Computed values

Formula & Symmetry & Case & Functional & Remark & Residual resistivity per atomic percent in the dilute limit [μΩ cm per at.%] \\
\hline
PdAl & P213 & interstitial C next to a vacancy of Al & PBEsol + defect scattering theory & not checked against measurements & 34.6 \\